Simulation summary

r2SCAN, static, by perturbation theory predicts that orthorhombic Be1 Hg2 Te3 [Cmc2$_1$] has a max. static d$_{eff}$ (all polarizations parallel) of 172.80 pm/V and a static powder d$_{eff}$ of 91.91 pm/V.

r2SCAN, static, by perturbation theory predicts that trigonal F6 Ge1 Li1 Na1 [P312] has a max. static d$_{eff}$ (all polarizations parallel) of 0.07 pm/V and a static powder d$_{eff}$ of 0.0458 pm/V.

r2SCAN, static, by perturbation theory predicts that monoclinic Bi1 Ca1 La1 O6 Sr1 [Pc] has a max. static d$_{eff}$ (all polarizations parallel) of 2.57 pm/V and a static powder d$_{eff}$ of 1.73 pm/V.

r2SCAN, static, by perturbation theory predicts that orthorhombic Cl3 Rb1 Zn1 [Cmc2$_1$] has a max. static d$_{eff}$ (all polarizations parallel) of 1.11 pm/V and a static powder d$_{eff}$ of 0.45 pm/V.

r2SCAN, static, by perturbation theory gives monoclinic In2 Li2 S6 Si1 [Cc] a max. static d$_{eff}$ (all polarizations parallel) of 9.25 pm/V and a static powder d$_{eff}$ of 4.87 pm/V.

r2SCAN, static, by perturbation theory gives monoclinic Ho1 I6 Na2 Rb1 [C2] a max. static d$_{eff}$ (all polarizations parallel) of 0.17 pm/V and a static powder d$_{eff}$ of 0.10 pm/V.

r2SCAN, static, by perturbation theory predicts that Sm(CO3)(OH) [P212121] has a max. static d$_{eff}$ (all polarizations parallel) of 0.21 pm/V and a static powder d$_{eff}$ of 0.15 pm/V.

r2SCAN, static, by perturbation theory predicts that cubic O1 S1 Zr1 [P2$_1$3] has a max. static d$_{eff}$ (all polarizations parallel) of 26.74 pm/V and a static powder d$_{eff}$ of 19.57 pm/V.

r2SCAN, static, by perturbation theory predicts that orthorhombic Na2 S3 Si1 [Cmc2$_1$] has a max. static d$_{eff}$ (all polarizations parallel) of 4.39 pm/V and a static powder d$_{eff}$ of 2.42 pm/V.